Computed values

r2SCAN+rVV10 predicts that Pt(MeCp)Me3 adsorbed on fluorinated α-Al2O3(0001), with 15.3 bridging F per nm² (non-dissociative adsorption, θ = 0.73 nm⁻²) has a closest-contact distance between adsorbate H and surface F atoms not bonded to each other of 2.41 Å.